Computed values

Formula, Symmetry, Theory, Result
Rh3Ir, #139, DFT (r2SCAN), bulk modulus 308 GPa
TlGeAsO4, #11, r2SCAN+rVV10 shifted to the HSE06 gap, refractive index at long wavelengths 1.91; electronic permittivity 3.64; refractive index at 589 nm 1.96; birefringence at long wavelengths 0.018; birefringence at 589 nm 0.018; Abbe number 25
MgHfPt4Zn2, #123, DFT (r2SCAN), nearest neighbours (Mg–Pt) 2.72 Å; nearest neighbours (Pt–Zn) 2.72 Å; nearest neighbours (Hf–Pt) 2.75 Å
PrRh3C, #221, DFT (r2SCAN), "electrons per atom (filled shells, Pr 5d) 2.1; band centre from the Fermi level (filled shells, Pr 5d) -3.32 eV; electrons per atom (filled shells, Rh 4d) 8.1; band centre from the Fermi level (filled shells, Rh 4d) -2.85 eV; electrons per atom (filled shells, C 2p) 3.1; band centre from the Fermi level (filled shells, C 2p) -5.71 eV"
Y2ScGe2, #127, DFT (r2SCAN), interband ε2 (3 eV) 12; interband ε2 (5 eV) 11
Mn2Sb3Te, #6, DFT (r2SCAN), plasma frequency 2.61 eV; rms Fermi velocity 4.05 ×10⁵ m/s; resistivity times mean free path 32.7 ×10⁻¹⁶ Ω m²; lowest plasma frequency 1.86 eV; highest plasma frequency 3.41 eV; resistivity times mean free path along best axis 21.2 ×10⁻¹⁶ Ω m²
LaAgZnIn, F-43m, DFT (r2SCAN), states at the Fermi level 0.40 per eV per atom
Cu2TeSeS2, #36, DFT (r2SCAN), distance to the next valence band 0.01 eV
Ga2Te2S, #9, r2SCAN+rVV10, electron density of states mass 0.53 m_e; effective density of conduction states at 300 K 9.7e+18 per cm³; distance to the next conduction band 0.22 eV; hole mass 0.96 m_e; hole density of states mass 1.1 m_e; effective density of valence states at 300 K 2.8e+19 per cm³
CsRb2MnO4, #121, hybrid DFT (HSE06), computed band gap 3.8 eV
CrMnFeAl, #160, DFT (r2SCAN), "electrons per atom (filled shells, Cr 3d) 5.2; band centre from the Fermi level (filled shells, Cr 3d) -2.23 eV; electrons per atom (filled shells, Mn 3d) 5.7; band centre from the Fermi level (filled shells, Mn 3d) -2.88 eV; electrons per atom (filled shells, Fe 3d) 6.8; band centre from the Fermi level (filled shells, Fe 3d) -2.64 eV"
CaPt2Si2, #139, DFT (r2SCAN), volume 18 Å³ per atom